SnSc2Te4 (space group R-3m); r2SCAN+rVV10; lowest optical phonon at the zone centre (negative if imaginary) 41.98 cm⁻¹
La2O3 (lanthanum oxide) (space group P-3m1), under 8 GPa; PBEsol; lowest optical phonon at the zone centre (negative if imaginary) 114.4 cm⁻¹; mean electronic relative permittivity 5.006; long-wavelength refractive index (mean over directions) 2.237; birefringence (extraordinary less ordinary index) -0.003; vs lab value: La2O3 (P-3m1) at ambient pressure: electronic permittivity 4 (refractive index squared), refractive index 2.03 (at 589 nm, only one index listed)
Cd2Zn3STe4 (space group R3m); Stillinger-Weber (force field); lowest optical phonon at the zone centre (negative if imaginary) 32.80 cm⁻¹
V3B4 (space group Immm), lattice parameters set to Mo3B4 values; r2SCAN; lowest optical phonon at the zone centre (negative if imaginary) 206.2 cm⁻¹
PbSi3O8 (space group P2/m); PBEsol; lowest optical phonon at the zone centre (negative if imaginary) 130.2 cm⁻¹; mean lattice thermal conductivity at 300 K 13.52 W/(m K); mean lattice thermal conductivity at 300 K with a single isotope of each element 13.58 W/(m K)
CaBi2O6 (space group P-31m); MACE-MPA-0 (machine-learned potential); lowest optical phonon at the zone centre (negative if imaginary) 67.99 cm⁻¹
SnGe3C2 (space group P3m1), biaxially strained by -1.6% in the (0001) plane; r2SCAN; lowest optical phonon at the zone centre (negative if imaginary) 69.84 cm⁻¹
Rb4HClBr2 (space group P2/m); SOGGA; lowest optical phonon at the zone centre (negative if imaginary) 34.22 cm⁻¹